| crystal | space group | system | functional | remark | result |
|---|---|---|---|---|---|
| non-crystalline SrTiO3 | - | reaction Sr-O + NH3 → Sr-NH2 + H-O of one molecule with one Sr-O bond, at one 2.5 Å bond picked as typical, with the attacked Sr bonded to 8 O, and the leaving O to 1 Ti and 4 Sr at angles of 87°, 95°, 104° and 105° to the bond | r2SCAN+rVV10 | barely checked against measurements; a learned potential made the glass; other bonds change too; probably about 0.2 eV too low, to judge by coupled cluster on molecules; the search is unsure in glasses with a metal; includes the molecule's move from another atom, where it may react more easily; the attacked bond doesn't fully break | barrier height from the molecule's lowest-energy configuration adjacent to the bond 1.38 eV |
| the product complex of the gas-phase ligand exchange IrF6 + In(CH3)3 → Ir(CH3)F5 + In(CH3)2F | - | quartet | ωB97X-D3(BJ) | - | iridium–fluorine distance for the bond that the reaction cleaves 4.27 Å; MBO(Ir–F) for the bond broken during the reaction 0.00; indium–carbon distance for the bond that the reaction cleaves 4.98 Å; MBO(In–C) for the bond broken during the reaction 0.00; Ir–C separation for the bond created by the reaction 2.02 Å; Mayer bond order (MBO) of the Ir–C bond created during the reaction 1.02 |
| one Pt atom on free-standing monolayer 1H-MoS2 with one S vacancy in the upper face, at 4% biaxial tension | - | where it lands from above, in a periodic sheet of 80 atoms | r2SCAN+rVV10 | - | top filled electronic level, measured from the vacuum level on the side where the atom sits -5.76 eV; bottom empty electronic level, measured from the vacuum level on the side where the atom sits -4.95 eV |
| HfZrO4 (hafnium zirconate) | Pc | Y–vacancy complex (Y_Zr–V_O), an ordered alloy, in its lowest form at each charge | HSE06 hybrid DFT | the supercell may bias an open shell's anisotropy; not checked against measurements | dE_f/dε_∥ ((001) biaxial strain, tension positive, charge state +2, EF = E_VBM) -48 meV/%; strain coefficient of the formation energy for uniaxial stress along [100], tension positive, charge state q = +2, EF = VBM 3 meV/% |
| monoclinic HfO2 | P21/c | Al on Hf's site next to Nb on Hf's site, charge +1, spin 1/2, about C1 symmetry, nucleus: Hf with 7 O at 2.03 to 2.28 Å, 2.28 Å from the atom with the most spin | PBEsol on HSE06 geometries | a lower, rearranged state exists | atomic spin population (Voronoi partitioning) -0.010 electrons |
| Ru at the coincidence-lattice interface between Rh(111) and Si-terminated 3C-SiC(111) | - | one solute atom per 0.75 nm², matched at 4:3 surface cells, rotated by 30°, SiC strained by 0.7% and 0.7% | r2SCAN meta-GGA | not checked against measurements; an idealized interface, with no sites tried inside the SiC; the conductor would break within itself first | E_seg^FS, solute from a bulk substitutional site in Rh to the Rh fracture surface (negative = binding) -0.10 eV |
| gas-phase oxidative addition of HF to Pt(CH3)2 to form PtH(CH3)2F | - | - | transition-state theory with Eckart tunneling on ωB97M-V//ωB97X-D3(BJ) | this method missed its lab check on rates; may be far slower at low pressure | log₁₀[k∞(100 °C)/(cm³ molec⁻¹ s⁻¹)] -20.3; log₁₀[k∞(200 °C)/(cm³ molec⁻¹ s⁻¹)] -18.7; log₁₀[k∞(300 °C)/(cm³ molec⁻¹ s⁻¹)] -17.6; log₁₀[k∞(400 °C)/(cm³ molec⁻¹ s⁻¹)] -16.8 |
| GaF3(01-12) with one added GaF3 unit | - | reaction Ga* + F* + HBr(g) → GaBr* + HF(g) at the added Ga atom (originally bonded to 6 F), 2.01 nm² cell | r2SCAN+rVV10 | not checked against measurements | energy change on ligand uptake -0.43 eV |
| pristine (001) facet of C54-type TiSi2 | - | surface Ti atom (bonded to H and 8 Si, and to C and Zn of the adsorbate; 0.1 Å above the adsorbate-free surface's top heavy atom; one of 2 alike) beside intact adsorbed ZnMe2, coverage 0.64 per nm² | r2SCAN ΔSCF on r2SCAN+rVV10 geometries | its lab check passed, but had no case like this; the thin slab distorts; the surface is metastable, as it has a lower form | ΔBE(Ti 2p3/2) vs. the substrate peak 0.74 eV; initial-state part of BE(Ti 2p3/2) − BE(substrate Ti 2p3/2) 1.13 eV; final-state contribution to the Ti 2p3/2 core-level shift relative to the substrate peak -0.39 eV |
| 4H-carborundum | - | Al–vacancy complex (Al_Si–V_C), 4H polytype, charge -1, on the C site with 4 Si at 1.88 to 1.90 Å and the Si site with 4 C at 1.88 to 1.89 Å, atom: C with 3 Si at 1.84 to 1.86 Å and 1 Al at 1.97 Å, 2.0 Å from the defect | HSE06 ΔSCF on r2SCAN geometries | such values missed their lab check; the ground state's spin is unsure | C 1s BE shift referenced to the same crystallographic site in the pristine host -0.99 eV; C 1s core-level binding energy shift relative to the average over C sites in the perfect crystal -1.02 eV |
| Na/F co-doped BaTiO3 perovskite (1 Na replacing Ba and 1 F replacing O per 8 f.u.) | - | lowest arrangement found, stress-free, space group P1, pseudocubic axes a ≤ b ≤ c | DFT (PBEsol) | not checked against measurements; functionals give different space groups | length of lattice vector a 3.932 Å; unit-cell edge length b 3.975 Å; lattice constant c 4.034 Å; V_cell/Z 63.05 Å³; mean angle subtended at a shared anion by adjacent octahedral cations 172.4 degrees; maximum deviation of the cell angles from 90° 0.2 degrees |
| Ru(10-10) with 4.4 F per nm² on its terrace | - | etch step *RuF2 + *F → RuF3(g) (the Ru is an adatom, and takes F from the terrace), 0.92 nm² cell | rev-vdW-DF2//r2SCAN+rVV10 | not checked against measurements; its electronic state is in doubt; r2SCAN+rVV10's magnetism here may be an artefact | activation barrier 0.09 eV; reverse barrier from the adsorbed products 0.05 eV |
| bare wurtzite ZnO(10-10) | - | ligand transfer O* + TaF5 → O-TaF4* + F*, which hands F to a top Zn atom (originally bonded to 3 O), 1.34 nm² cell | r2SCAN+rVV10 | not checked against measurements | initial-state adsorption energy E_ads (negative values indicate binding) -3.13 eV; energy of reaction, separated reactants to product -2.15 eV; lowest reaction energy found among the sites, separated reactants to product -2.70 eV |
| the reactant complex of the gas-phase silylation MoO2(acac)2 + SiH2Cl2 → MoO2(SiHCl2)(acac) + Hacac | - | singlet; Hacac: acetylacetone (enol), acac: acetylacetonate | PW6B95-D3(BJ)//ωB97X-D3(BJ) | not checked against measurements | relative enthalpy ΔH at 298 K (isolated reactants taken as zero) -29.0 kJ/mol |
| RuAl | Pm-3m | Bi on Al's site | r2SCAN meta-GGA | - | Bader charge on Bi 0.35 e; Bi magnetic moment 0 μ_B; relaxation volume 10.1 Å³; d_min(Bi-Ru) 2.64 Å; d_min(Bi-Al) 3.06 Å |
| non-crystalline HfSiO4 | - | reaction Hf-O + CH3OH → Hf-OCH3 + H-O of one molecule with one Hf-O bond, mean over 3 typical bonds | r2SCAN+rVV10 | this method missed its lab check on reaction energies; a learned potential made the glass; the search is unsure in glasses with a metal; at some sites the attacked bond doesn't fully break | ΔrE relative to the infinitely separated molecule and glass, negative if exoergic 0.61 eV |
| rutile-type TiO2 with 2 La and 1 W substituted on the Ti sublattice per 16-formula-unit cell | - | lowest arrangement found, stress-free, space group P1, the ideal rutile cell's axes a ≤ b | DFT (PBEsol) | the same calculation in PBEsol on the r2SCAN+rVV10 structure missed its lab check; the rutile cell is partly reconstructed; the rutile cell can't hold a distortion that may lower it | aa component of the electronic dielectric tensor 6.05; ε∞ (E ∥ b) 6.04; clamped-ion dielectric constant in the c direction 6.68 |
| surface step CHC(O)CHC(CH)O* + O* → CHC(O)CC(CH)O* + OH* on the (100) face of iridium | - | - | harmonic transition-state theory on rev-vdW-DF2 | this method missed its lab check on barriers | log₁₀(k1/s⁻¹), forward step, per site with θ = 1 for each adsorbed reactant, T = 200 °C -2.4; log₁₀(k1/s⁻¹), forward step, per site with θ = 1 for each adsorbed reactant, T = 300 °C 0.3; log₁₀(k1/s⁻¹), forward step, per site with θ = 1 for each adsorbed reactant, T = 400 °C 2.2; log10 of the site-normalized backward rate constant in s⁻¹ at unit coverages, 300 °C -4.6 |
| baddeleyite (zirconium oxide) | - | N–Ta complex (N_O–Ta_Zr), charge -1, spin 1/2, on the O site with 4 Zr at a mean 2.21 Å, about C1 symmetry, nucleus: Zr with 6 O at 2.07 to 2.32 Å and 1 N at 2.19 Å, 3.26 Å from the atom with the most spin | r2SCAN on HSE06 geometries | - | atomic spin population (Voronoi partitioning) 0.067 electrons |
| an O vacancy holding one H in amorphous Ga-Sn oxide (Ga:Sn = 1:1) | - | charge 0, with H bonded to Sn at 1.83 Å, Sn at 2.16 Å, and 2.76 Å from the nearest O | r2SCAN meta-GGA | a learned potential made the glass | Bader charge of H -0.36 e |
| the reaction AlH3(N(CH3)3)* → AlH2(N(CH3)3)* + H* on Al-terminated Al3Ta(110) precovered with 17.9 Ta per nm² | - | 1.4 nm² cell | harmonic transition-state theory on rev-vdW-DF2 | this method missed its lab check on clean surfaces' barriers; no saddle, as the path falls straight to the products; may be too fast, as any rise to the separated fragments isn't counted | log10 of the fraction of gas-phase collisions with the surface that lead to reaction at 300 °C 0.0 |
| amorphous Ga-Zn oxide (Ga:Zn = 1:5) | - | O atom (of a hydroxyl; neighbours Zn at 1.94 Å (which has 4 O), Zn at 2.08 Å (4 O), Zn at 2.12 Å (4 O); H at 0.967 Å; 0.97 Å from the defect) at interstitial H (charge +1; as a hydroxyl; nearest metals Zn at 2.4 Å, Zn at 2.6 Å, Zn at 2.6 Å, Zn at 2.6 Å and Zn at 2.7 Å), 1 eV broadening, energy scale calibrated to ZnO's measured peak | r2SCAN with half a core hole | not checked against measurements; a learned potential made the glass | oxygen K-edge photoabsorption cross section at peak 1 of 2 1.52 Mb; O K-edge XAS intensity at the top of peak 2 of 2 (as a cross section) 0.58 Mb |
| In-Ga-Zn oxide (amorphous, 5:1:6 metal atomic ratio) | - | Ga atom (bonded to 4 O; 3.66 Å from the defect) at an O vacancy (charge 0; the missing O was bonded to 2 In and 2 Zn; nearest metals In at 1.8 Å, In at 1.9 Å, Zn at 2.0 Å, Zn at 2.6 Å and Ga at 3.7 Å) | r2SCAN meta-GGA | not checked against measurements; a learned potential made the glass; with the core hole its sign may differ | initial-state contribution to the Ga 1s binding energy shift from the average over Ga atoms in the defect-free film 0.37 eV; initial-state Ga 1s core-level shift (CLS) from the same atom's binding energy in the pristine structure -0.03 eV |
| In-Ga-Zn oxide (amorphous, 3:1:1 metal atomic ratio) | - | O atom (bonded to 3 In and 1 Zn at 2.01 to 2.21 Å), defect-free, quenched sample 5 | HSE06 on r2SCAN geometries | such values missed their lab check; a learned potential made the glass | C_Q (e²qQ/h) of ¹⁷O -1.71 MHz |
| amorphous indium-gallium oxide (3:1 In:Ga) | - | O atom (neighbours Ga at 1.85 Å (which has 4 O), In at 2.10 Å (5 O), In at 2.19 Å (5 O), In at 2.64 Å (6 O)), defect-free, quenched sample 6, 1 eV broadening, energy scale calibrated to ZnO's measured peak | r2SCAN with half a core hole | such values missed their lab check; a learned potential made the glass | O K-edge XANES onset energy at σ = 0.25 Mb 531.91 eV; spectral centroid Ec of the oxygen K-edge absorption in the range 528 to 548 eV 538.47 eV; energy of the 1st of 3 peaks in the oxygen K-edge X-ray absorption spectrum 534.7 eV; E_peak (O K-edge XAS, 2nd of 3 peaks) 538.2 eV; O K-edge XANES peak position (peak 3 of 3) 542.0 eV |
| cubic gallium(III) arsenide | - | vacancy–H complex (V_As–H_i), net spin 1 μB at charge -1 and 0 μB at charge -2 | r2SCAN meta-GGA | one charge is never the lowest (negative U); the same atoms are lower as another defect; this method missed its lab check | double acceptor level (−/2−) above Ev 0.79 eV; double acceptor level (−/2−) below Ec 0.17 eV |
| regular Sn-Al bond with added 2 F near the interface of amorphous Al2O3 on SnO(001) | - | 0.7 Å into the SnO from interface 1 | r2SCAN+rVV10 | one site in one model; not checked against measurements | binding energy (positive if bound) relative to 2 separate atoms of interstitial F 5.5 Å into the SnO (Fermi level at the VBM of SnO) 2.11 eV; binding energy (positive if bound) relative to 2 separate atoms of interstitial F 5.5 Å into the SnO (Fermi level at mid-gap of SnO) 2.11 eV; binding energy (positive if bound) relative to 2 separate atoms of interstitial F 5.5 Å into the SnO (Fermi level at the CBM of SnO) 2.11 eV |
| clean hexagonal La2O3(0001) | - | etch step *LaBr2 + HBr(g) → *LaBr2-Br + H (on 1 O), where Br is shared with La (HBr splitting its H-Br bond; once the site has reacted with 2 HBr), 1.20 nm² cell | r2SCAN+rVV10 | the saddle may be that of another motion; charges from the smooth valence density | q_Bader(TS) summed over the atoms from the gas 0.02 e |
| orthorhombic Si2ON2 (disilicon dinitride oxide) | Cmc21 | O-site B (B_O) | r2SCAN meta-GGA | - | Bader charge on B for defect charge state q = -3 -2.78 e |
| cubic boron nitride | - | B-site Mn (Mn_B), net spin 3 μB at charge +1 and 4 μB at charge 0, in a metastable form at charge +1 | HSE06 hybrid DFT | - | ΔQ (+1/0) 0.92 amu^½ Å; largest single-atom relaxation between charge states +1 and 0 0.10 Å |
| cation–anion co-doped tetragonal HfO2 (P42/nmc) with Y on 3.12% of cation sites and F on 1.56% of anion sites | - | stress-free, one quasi-random Hf31YO63F cell | r2SCAN+rVV10 | not checked against measurements | mean electronic dielectric constant 4.71 |
| zinc-doped TiO2 in the rutile phase (1 Zn replacing Ti, 1 Zn interstitial, 16-f.u. cell) | - | lowest arrangement found, stress-free, space group Cm, the ideal rutile cell's axes a ≤ b, single domain at 0 K and fixed strain | DFT (PBEsol) | the same calculation in r2SCAN+rVV10 missed its lab check; the rutile cell can't hold a distortion that may lower it; undoped rutile TiO2 comes out much too soft | orientationally averaged static dielectric constant 146; static κ along the a axis 110; b-axis static k value 138; zero-frequency relative permittivity for E ∥ c 189 |